Simulation summary

[r2SCAN with HSE06 band edges] Y₂Hf₂O₅Se₂ (space group #139), substitutional Zr impurity at the Y site (Zr_{Y}), in the growth that favours it most: energy of defect formation with the Fermi level at the gap centre = 0.86 eV
[HSE06] monoclinic zirconium dioxide, La–Sc complex (La_{Zr}–Sc_{Zr}) (remark: the host may rearrange around La_Zr–Sc_Zr(0)): metastable E(0/−) - E_VBM = 1.57 eV, metastable E_CBM - E(0/−) = 3.64 eV
[r2SCAN] IrAl₂.₂₅Mg₀.₇₅ (space group #194), configurationally random alloy: average iridium–aluminum nearest-neighbour (NN) separation = 2.68 Å, average iridium–magnesium nearest-neighbour (NN) separation = 2.77 Å, average NN distance d(Al–Al) = 2.80 Å, average aluminum–magnesium nearest-neighbour (NN) separation = 2.82 Å, average NN distance d(Mg–Mg) = 2.83 Å
[HSE06] h-boron nitride, substitutional P impurity at the N site (P_{N}): FWHM at room temperature of the luminescence from hole capture by a centre of charge -1 = 0.57 eV